First-principles data

| Formula | System | Functional | Remark | Result |
|---|---|---|---|---|
| AlH(CH3)2* + RhCl(CO)2* → AlH(CH3)2Cl* + Rh(CO)2* step on the (110) surface of RhAl with mixed Al/Rh termination | - | rev-vdW-DF2 | the barrier may be far too high, as the path may not begin at the reactant's lowest pose | Rh-Cl distance in the transition state (breaking bond) 2.60 Å; Al-Cl distance in the transition state (forming bond) 3.04 Å; magnitude of the transition state's imaginary frequency (rigid slab) 36 cm-1; net Bader charge on the adsorbate in the transition state -0.88 e; zero-point correction to the forward barrier 0.00 eV |
| elementary step RhCl(PF3)2* → Rh(PF3)2* + Cl* on CH3-covered Rh(111) with 6.4 preadsorbed CH3 per nm² | 1.57 nm² cell | rev-vdW-DF2 | the saddle has no imaginary mode on a rigid slab | Rh-Cl distance in the transition state (breaking bond) 2.86 Å; net Bader charge on the adsorbate in the transition state -0.51 e; zero-point correction to the forward barrier -0.01 eV |